When the gas-phase reaction Mo(CO)5(CNMe) → Mo(CO)5 + CNMe (CNMe: methyl isocyanide) is calculated with a collision-limit estimate on PBE0-D3(BJ) (remark: not checked against measurements), the upper-bound log10 k(p→∞) at 200 °C, with k in s⁻¹ is -2.5, the upper-bound log10 k(p→∞) at 300 °C, with k in s⁻¹ is 1.2 and the upper-bound log10 k(p→∞) at 400 °C, with k in s⁻¹ is 3.8.

We ran a collision-limit estimate on r²SCAN-D4//PBE0-D3(BJ) on the gas-phase reaction GaCl2(NEt2) → GaCl2 + NEt2 (remark: not checked against measurements) and found that its upper-bound log10 k(p→∞) at 200 °C, with k in s⁻¹ is -11.0, its upper-bound log10 k(p→∞) at 300 °C, with k in s⁻¹ is -5.7 and its upper-bound log10 k(p→∞) at 400 °C, with k in s⁻¹ is -1.9.

When the gas-phase reaction Li(dmap) → Li + dmap (dmap: 1-dimethylamino-2-propoxo) is calculated with a collision-limit estimate on CCSD(T)//PBE0-D3(BJ) (remark: not checked against measurements), the upper-bound log10 k(p→∞) at 200 °C, with k in s⁻¹ is -30.3, the upper-bound log10 k(p→∞) at 300 °C, with k in s⁻¹ is -22.1 and the upper-bound log10 k(p→∞) at 400 °C, with k in s⁻¹ is -16.3.

We ran a collision-limit estimate on ωB97M(2)//PBE0-D3(BJ) on the gas-phase reaction TiCpI3 → TiCpI2 + I (remark: not checked against measurements) and found that its upper-bound log10 k(p→∞) at 200 °C, with k in s⁻¹ is -7.9, its upper-bound log10 k(p→∞) at 300 °C, with k in s⁻¹ is -3.3 and its upper-bound log10 k(p→∞) at 400 °C, with k in s⁻¹ is -0.1.

When the gas-phase reaction Sn(NCO)4 → Sn(NCO)3 + NCO is calculated with a collision-limit estimate on ωB97M(2)//PBE0-D3(BJ) (remark: not checked against measurements), the upper-bound log10 k(p→∞) at 200 °C, with k in s⁻¹ is -21.7, the upper-bound log10 k(p→∞) at 300 °C, with k in s⁻¹ is -14.7 and the upper-bound log10 k(p→∞) at 400 °C, with k in s⁻¹ is -9.8.

When the gas-phase reaction MoO2Cl2(OMe2) → MoO2Cl2 + Me2O is calculated with a collision-limit estimate on ωB97M(2)//PBE0-D3(BJ) (remark: not checked against measurements), the upper-bound log10 k(p→∞) at 200 °C, with k in s⁻¹ is 12.4.

When the gas-phase reaction SnCl3(OSiH3) → SnCl3 + OSiH3 is calculated with a collision-limit estimate on r²SCAN-D4//PBE0-D3(BJ) (remark: not checked against measurements), the upper-bound log10 k(p→∞) at 200 °C, with k in s⁻¹ is -19.6, the upper-bound log10 k(p→∞) at 300 °C, with k in s⁻¹ is -12.9 and the upper-bound log10 k(p→∞) at 400 °C, with k in s⁻¹ is -8.2.

We ran a collision-limit estimate on r²SCAN-D4//PBE0-D3(BJ) on the gas-phase reaction Ti(SiH3)Cl3 → Ti(SiH3)Cl2 + Cl (remark: not checked against measurements) and found that its upper-bound log10 k(p→∞) at 200 °C, with k in s⁻¹ is -30.8, its upper-bound log10 k(p→∞) at 300 °C, with k in s⁻¹ is -22.3 and its upper-bound log10 k(p→∞) at 400 °C, with k in s⁻¹ is -16.4.

We ran a collision-limit estimate on r²SCAN-D4//PBE0-D3(BJ) on the gas-phase reaction Rh(dmap)3 → Rh(dmap)2 + dmap (dmap: 1-dimethylamino-2-propoxo) (remark: not checked against measurements) and found that its upper-bound log10 k(p→∞) at 200 °C, with k in s⁻¹ is 3.9, its upper-bound log10 k(p→∞) at 300 °C, with k in s⁻¹ is 7.2 and its upper-bound log10 k(p→∞) at 400 °C, with k in s⁻¹ is 9.5.

We ran a collision-limit estimate on r²SCAN-D4//PBE0-D3(BJ) on the gas-phase reaction GaMe2(CF3) → GaMe(CF3) + Me (remark: not checked against measurements) and found that its upper-bound log10 k(p→∞) at 200 °C, with k in s⁻¹ is -15.2, its upper-bound log10 k(p→∞) at 300 °C, with k in s⁻¹ is -9.5 and its upper-bound log10 k(p→∞) at 400 °C, with k in s⁻¹ is -5.5.

When the gas-phase reaction GaCl2Br → GaCl2 + Br is calculated with a collision-limit estimate on ωB97M-V//PBE0-D3(BJ) (remark: not checked against measurements), the upper-bound log10 k(p→∞) at 200 °C, with k in s⁻¹ is -20.2, the upper-bound log10 k(p→∞) at 300 °C, with k in s⁻¹ is -13.8 and the upper-bound log10 k(p→∞) at 400 °C, with k in s⁻¹ is -9.3.

We ran a collision-limit estimate on CCSD(T)//PBE0-D3(BJ) on the gas-phase reaction TeHCl → TeH + Cl (remark: not checked against measurements; spin-orbit coupling is treated only roughly) and found that its upper-bound log10 k(p→∞) at 200 °C, with k in s⁻¹ is -10.8, its upper-bound log10 k(p→∞) at 300 °C, with k in s⁻¹ is -6.2 and its upper-bound log10 k(p→∞) at 400 °C, with k in s⁻¹ is -3.0.

When the gas-phase reaction BiF → Bi + F is calculated with a collision-limit estimate on CCSD(T)//PBE0-D3(BJ) (remark: not checked against measurements; spin-orbit coupling is treated only roughly), the upper-bound log10 k(p→∞) at 200 °C, with k in s⁻¹ is -25.0, the upper-bound log10 k(p→∞) at 300 °C, with k in s⁻¹ is -17.9 and the upper-bound log10 k(p→∞) at 400 °C, with k in s⁻¹ is -13.0.

We ran a collision-limit estimate on ωB97M(2)//PBE0-D3(BJ) on the gas-phase reaction SiMe3(NC4H8) → SiMe3 + NC4H8 (NC4H8: pyrrolidino) (remark: not checked against measurements) and found that its upper-bound log10 k(p→∞) at 200 °C, with k in s⁻¹ is -24.6, its upper-bound log10 k(p→∞) at 300 °C, with k in s⁻¹ is -16.8 and its upper-bound log10 k(p→∞) at 400 °C, with k in s⁻¹ is -11.4.

We ran a collision-limit estimate on CCSD(T)//PBE0-D3(BJ) on the gas-phase reaction ZrCl4(NCMe) → ZrCl4 + MeCN (NCMe: acetonitrile) (remark: not checked against measurements) and found that its upper-bound log10 k(p→∞) at 200 °C, with k in s⁻¹ is 9.7, its upper-bound log10 k(p→∞) at 300 °C, with k in s⁻¹ is 11.0 and its upper-bound log10 k(p→∞) at 400 °C, with k in s⁻¹ is 11.9.

We ran a collision-limit estimate on ωB97M(2)//PBE0-D3(BJ) on the gas-phase reaction CoCp(C2H4)(CO) → CoCp(CO) + C2H4 (remark: not checked against measurements; far from the other functionals) and found that its upper-bound log10 k(p→∞) at 200 °C, with k in s⁻¹ is -8.5, its upper-bound log10 k(p→∞) at 300 °C, with k in s⁻¹ is -3.7 and its upper-bound log10 k(p→∞) at 400 °C, with k in s⁻¹ is -0.3.

When the gas-phase reaction MoO2Cl2(py) → MoO2Cl2 + pyridine (py: pyridine) is calculated with a collision-limit estimate on CCSD(T)//PBE0-D3(BJ) (remark: not checked against measurements), the upper-bound log10 k(p→∞) at 200 °C, with k in s⁻¹ is 9.6, the upper-bound log10 k(p→∞) at 300 °C, with k in s⁻¹ is 11.2 and the upper-bound log10 k(p→∞) at 400 °C, with k in s⁻¹ is 12.3.

When the gas-phase reaction CoCp(cod) → Co(cod) + Cp (cod: 1,5-cyclooctadiene) is calculated with a collision-limit estimate on ωB97M(2)//PBE0-D3(BJ) (remark: not checked against measurements; far from the other functionals), the upper-bound log10 k(p→∞) at 200 °C, with k in s⁻¹ is -36.9, the upper-bound log10 k(p→∞) at 300 °C, with k in s⁻¹ is -26.9 and the upper-bound log10 k(p→∞) at 400 °C, with k in s⁻¹ is -19.8.

We ran a collision-limit estimate on ωB97M(2)//PBE0-D3(BJ) on the gas-phase reaction VCl3(SH) → VCl3 + SH (remark: not checked against measurements) and found that its upper-bound log10 k(p→∞) at 200 °C, with k in s⁻¹ is -9.9, its upper-bound log10 k(p→∞) at 300 °C, with k in s⁻¹ is -5.2 and its upper-bound log10 k(p→∞) at 400 °C, with k in s⁻¹ is -1.9.

When the gas-phase reaction Mn(iPr-amd)2 → Mn(iPr-amd) + iPr-amd (iPr-amd: N,N'-diisopropylacetamidinato) is calculated with a collision-limit estimate on r²SCAN-D4//PBE0-D3(BJ) (remark: not checked against measurements), the upper-bound log10 k(p→∞) at 200 °C, with k in s⁻¹ is -20.7, the upper-bound log10 k(p→∞) at 300 °C, with k in s⁻¹ is -13.4 and the upper-bound log10 k(p→∞) at 400 °C, with k in s⁻¹ is -8.3.

We ran a collision-limit estimate on ωB97M(2)//PBE0-D3(BJ) on the gas-phase reaction [In(OtBu)3]2 → 2 In(OtBu)3 (remark: not checked against measurements) and found that its upper-bound log10 k(p→∞) at 200 °C, with k in s⁻¹ is -5.1, its upper-bound log10 k(p→∞) at 300 °C, with k in s⁻¹ is -0.5 and its upper-bound log10 k(p→∞) at 400 °C, with k in s⁻¹ is 2.6.

When the gas-phase reaction InH2F → InH2 + F is calculated with a collision-limit estimate on CCSD(T)//PBE0-D3(BJ) (remark: not checked against measurements), the upper-bound log10 k(p→∞) at 200 °C, with k in s⁻¹ is -38.0, the upper-bound log10 k(p→∞) at 300 °C, with k in s⁻¹ is -28.5 and the upper-bound log10 k(p→∞) at 400 °C, with k in s⁻¹ is -21.8.

We ran a collision-limit estimate on ωB97M-V//PBE0-D3(BJ) on the gas-phase reaction In(NMe2)2 → In(NMe2) + NMe2 (remark: not checked against measurements) and found that its upper-bound log10 k(p→∞) at 200 °C, with k in s⁻¹ is 12.0.

When the gas-phase reaction InMe2Et → InMe2 + Et is calculated with a collision-limit estimate on CCSD(T)//PBE0-D3(BJ) (remark: not checked against measurements), the upper-bound log10 k(p→∞) at 200 °C, with k in s⁻¹ is -8.3, the upper-bound log10 k(p→∞) at 300 °C, with k in s⁻¹ is -3.6 and the upper-bound log10 k(p→∞) at 400 °C, with k in s⁻¹ is -0.3.

When the gas-phase reaction TaCl4(dmae) → TaCl4 + dmae (dmae: 2-dimethylaminoethoxo) is calculated with a collision-limit estimate on PBE0-D3(BJ) (remark: not checked against measurements), the upper-bound log10 k(p→∞) at 200 °C, with k in s⁻¹ is -27.2, the upper-bound log10 k(p→∞) at 300 °C, with k in s⁻¹ is -18.7 and the upper-bound log10 k(p→∞) at 400 °C, with k in s⁻¹ is -12.8.

When the gas-phase reaction Ge(nBu)Cl3 → GeCl3 + nBu is calculated with a collision-limit estimate on PBE0-D3(BJ) (remark: not checked against measurements), the upper-bound log10 k(p→∞) at 200 °C, with k in s⁻¹ is -13.8, the upper-bound log10 k(p→∞) at 300 °C, with k in s⁻¹ is -7.8 and the upper-bound log10 k(p→∞) at 400 °C, with k in s⁻¹ is -3.6.

When the gas-phase reaction GaH2(SiH3) → GaH(SiH3) + H is calculated with a collision-limit estimate on CCSD(T)//PBE0-D3(BJ) (remark: not checked against measurements), the upper-bound log10 k(p→∞) at 200 °C, with k in s⁻¹ is -20.1, the upper-bound log10 k(p→∞) at 300 °C, with k in s⁻¹ is -13.7 and the upper-bound log10 k(p→∞) at 400 °C, with k in s⁻¹ is -9.3.

When the gas-phase reaction SbCl3(NH3) → SbCl3 + NH3 is calculated with a collision-limit estimate on ωB97M(2)//PBE0-D3(BJ) (remark: not checked against measurements), the upper-bound log10 k(p→∞) at 200 °C, with k in s⁻¹ is 12.2 and the upper-bound log10 k(p→∞) at 300 °C, with k in s⁻¹ is 12.9.

When the gas-phase reaction Ge(acnac)2 → Ge(acnac) + acnac (acnac: 4-methylamino-3-penten-2-onato) is calculated with a collision-limit estimate on CCSD(T)//PBE0-D3(BJ) (remark: not checked against measurements), the upper-bound log10 k(p→∞) at 200 °C, with k in s⁻¹ is -12.3, the upper-bound log10 k(p→∞) at 300 °C, with k in s⁻¹ is -6.4 and the upper-bound log10 k(p→∞) at 400 °C, with k in s⁻¹ is -2.3.

We ran a collision-limit estimate on CCSD(T)//PBE0-D3(BJ) on the gas-phase reaction AlCl2(NH2) → AlCl2 + NH2 (remark: not checked against measurements) and found that its upper-bound log10 k(p→∞) at 200 °C, with k in s⁻¹ is -31.1, its upper-bound log10 k(p→∞) at 300 °C, with k in s⁻¹ is -22.5 and its upper-bound log10 k(p→∞) at 400 °C, with k in s⁻¹ is -16.5.

We ran a collision-limit estimate on ωB97M(2)//PBE0-D3(BJ) on the gas-phase reaction HfPhCl3 → HfCl3 + Ph (remark: not checked against measurements) and found that its upper-bound log10 k(p→∞) at 200 °C, with k in s⁻¹ is -22.5, its upper-bound log10 k(p→∞) at 300 °C, with k in s⁻¹ is -15.3 and its upper-bound log10 k(p→∞) at 400 °C, with k in s⁻¹ is -10.3.

When the gas-phase reaction GeMe3(NCO) → GeMe3 + NCO is calculated with a collision-limit estimate on CCSD(T)//PBE0-D3(BJ) (remark: not checked against measurements), the upper-bound log10 k(p→∞) at 200 °C, with k in s⁻¹ is -31.0, the upper-bound log10 k(p→∞) at 300 °C, with k in s⁻¹ is -22.4 and the upper-bound log10 k(p→∞) at 400 °C, with k in s⁻¹ is -16.4.